First-principles data

Q: What does DFT-r2SCAN give for BaMg6Au4 (No. 187)?
A: The E_f is -0.57 eV atom⁻¹.